O-deficient, In-doped monoclinic HfO$_2$ (P21/c), 6.25% of cation sites holding In and 1.56% of O sites empty for charge neutrality, coherent with the (001) plane of the polar phase at 0% biaxial strain, in its own most stable orientation, one SQS supercell (Hf$_{30}$In$_2$O$_{63}$); r2SCAN+rVV10; ECN(In): 6.1; average bond distance of In to its bonded neighbors: 2.170 Å; ECN(Hf): 6.7; average bond distance of Hf to its bonded neighbors: 2.123 Å; ECN(O): 3.4; average bond distance of O to its bonded neighbors: 2.125 Å
amorphous SiO$_2$ surface with an OH density of 4.1 nm⁻², reaction O-H* + HfCp2Me2 → O-Hf(C5H5)2Me* + CH4 (HfCp2Me2 = bis(cyclopentadienyl)dimethylhafnium) at a full inhibitor layer of acetic acid (bound by AcOH + OH* → C2H3O2* + H2O; 3.4 per nm²), 1.45 nm² supercell; ωB97M-V//r2SCAN+rVV10 (remark: not checked against measurements; a spectator ligand has slipped on or left its metal; one patch of a glass that a learned potential made; the slab has a lower form); adsorbed-product state energy with respect to the isolated reactants: -0.70 eV; reaction energy including product desorption, relative to the separated reactants: -0.54 eV
monoclinic (P21/c) HfO2 with Y on 6.25% of the cation sites and Ta on 6.25% of the cation sites, clamped to the polar phase's (001) plane at +2% biaxial strain, in its own lowest orientation, one quasi-random Hf28Y2Ta2O64 cell; r²SCAN (remark: not checked against measurements); shortest pseudocubic lattice parameter: 5.137 Å; second-longest pseudocubic lattice parameter: 5.143 Å; longest cell edge in the pseudocubic setting: 5.360 Å
wurtzite-type ZnO with lithium substituted on 25% and scandium on 25% of the cation sites, zero external stress, random alloy modelled by one Zn$_{24}$Li$_{12}$Sc$_{12}$O$_{48}$ SQS; HSE06 (remark: not checked against measurements); static dielectric constant in the c-plane, strain-clamped: 8.77; static dielectric constant along c at fixed strain: 15.41
polar orthorhombic (Pca21) ZrO2 with Ca on 3.12% of the cation sites and compensating vacancies on 1.56% of the O sites, (111) film at -1% biaxial strain, one quasi-random Zr31CaO63 cell, lowest unconstrained path found for polarization reversal in 32 formula units; HSE06 on r2SCAN+rVV10 geometries; calculated energy gap (at the transition state): 5.4 eV
hydroxylated monoclinic HfO$_2$ ($\bar{1}$11) facet with 2.3 terminal OH and 2.3 μ-OH groups per nm², C atom (bonded to H and 2 C; one of 5 alike) of intact adsorbed benzaldehyde, adsorbed at an areal density of 0.76/nm²; r2SCAN+rVV10; C-H bond distance: 1.08 Å; interatomic distance between bonded C atoms: 1.39 Å; Δz above the uppermost heavy atom of the adsorbate-free surface: 2.8 Å
amorphous InGaZnO4 of low density (5.24 g/cm³), Zn atom (bonded to 3 O; 3.14 Å from the defect) at an O vacancy (charge +2; the missing O was bonded to 2 Ga and 1 Zn; nearest metals Zn at 2.8 Å, Ga at 3.0 Å, Ga at 3.1 Å, Ga at 3.1 Å and Zn at 3.1 Å); LAK on r2SCAN geometries (remark: such values missed their lab check; a learned potential made the glass; includes a lasting rearrangement of the glass); electric quadrupole interaction constant C_Q(⁶⁷Zn): 45.4 MHz
hydroxylated monoclinic ZrO2(001), with 7.5 bridging OH per nm², reaction O-H* + MoO2Cl2 → O-MoO2Cl* + HCl (first ligand exchange), 1.07 nm² cell; transition-state theory on HSE06-D3(BJ)//r2SCAN+rVV10 (remark: r2SCAN+rVV10 missed its lab check on barriers); log10[k(100 °C)/s⁻¹], starting from the adsorbed state: -9.0; log10[k(200 °C)/s⁻¹], starting from the adsorbed state: -4.1; log10[k(300 °C)/s⁻¹], starting from the adsorbed state: -1.0; log10[k(400 °C)/s⁻¹], starting from the adsorbed state: 1.3
otherwise H-passivated Si(110) surface, reaction SnH3* → SnH* + H2(g) (elimination from an adsorbed fragment; the group's H leaves with one of its own H atoms) at two bonded surface atoms (Si-SnH3 and Si-H), 1.25 nm² surface cell; r2SCAN+rVV10 (remark: the surface rearranged as it relaxed); ZPE contribution to the activation energy: -0.08 eV; zero-point energy correction to the reaction energy to the separated products: -0.11 eV
amorphous Al2O3 with 7.2 OH per nm², reaction O-H* + MoCp2H2 → O-MoH2(C5H5)* + CpH (MoCp2H2 = bis(cyclopentadienyl)dihydridomolybdenum), 1.11 nm² cell, gas at 10 Pa; transition-state theory on rev-vdW-DF2//r2SCAN+rVV10 (remark: not checked against measurements; one patch of a glass that a learned potential made; the slab has a lower form); k$_B$ T² d ln k$_{des}$/dT for the gaseous product at 250 °C: 0.50 eV; log10 of the desorption rate constant of the gaseous product in s⁻¹ at 250 °C: 13.0
alpha-titanium, Ti diffusion via vacancies, path: a nearest-neighbour hop in the basal plane; r²SCAN (remark: a loosely converged saddle; the same calculation in PBEsol missed its lab check); activation volume for migration (positive when the barrier increases with pressure): -0.2 Å³; dE_m/dε for in-plane biaxial strain, (001) plane (ε > 0 in tension): 12 meV/%; lower limit over orientations of the slope of hopping barrier versus tensile strain, uniaxial loading along [100]: -52 meV/%; (∂E$_m$/∂ε)_max over orientations, uniaxial stress along [100], tension positive: 91 meV/%
surface reaction Al(CH$_3$)$_3$(a) → Al(CH$_3$)$_2$(a) + CH$_3$(a) on Al-terminated θ-CuAl$_2$(001) prefunctionalized with 1.6 acac groups/nm², 1.83 nm² cell, acac: acetylacetonate; harmonic transition-state theory on rev-vdW-DF2 (remark: this method missed its lab check on clean surfaces' barriers; the surface itself rearranges; may be too fast, as any rise to the separated fragments isn't counted); 200 °C forward rate constant, log10(k/s⁻¹): 8.0; 300 °C forward rate constant, log10(k/s⁻¹): 8.7; 400 °C forward rate constant, log10(k/s⁻¹): 9.1
AlHCl* → AlCl* + H* step on the Al-terminated γ-TiAl(110) slab; RPBE//rev-vdW-DF2 (remark: this method puts whole depositions too far uphill); ΔE$_{rxn}$ (species adsorbed separately): -0.42 eV
gas-phase reaction Zn(tBu)2 → ZnH(tBu) + Me2C=CH2; ωB97M-V//PBE0-D3(BJ) (remark: not checked against measurements); H$_{TS}$ − H$_{reactants}$ at 298 K, single step: 187.9 kJ/mol; Gibbs activation energy of the one-step reaction at 298 K and 1 bar: 185 kJ/mol; Gibbs activation energy of the one-step reaction at 500 K and 1 bar: 183 kJ/mol; Gibbs activation energy of the one-step reaction at 700 K and 1 bar: 181 kJ/mol
the first intermediate in the aqueous cleavage of the Si-N bond of Si(NH2)3-NHSiH3 (a cluster model of silicon nitride) by NH2O⁻, 3 further explicit waters, etchant at 1 mol/L, associative path; at this point: adduct; ωB97M-V/SMD//B3LYP-D4; Wiberg bond index of the Si–N bond to the leaving group: 0.69; intrinsic atomic orbital partial charge on the central silicon atom: 1.69 e; intrinsic atomic orbital (IAO) charge of the departing nitrogen: -1.17 e; Si-O Wiberg bond order (new bond): 0.48
antipolar orthorhombic (Pbca) HfO2 with Ba on 3.12% of the cation sites and compensating vacancies on 1.56% of the O sites, clamped to the polar phase's (111) plane at +1% biaxial strain, in its own lowest orientation, one quasi-random Hf31BaO63 cell; LDA (remark: not checked against measurements); shortest pseudocubic lattice parameter: 4.991 Å; second-longest pseudocubic lattice parameter: 5.050 Å; longest cell edge in the pseudocubic setting: 5.223 Å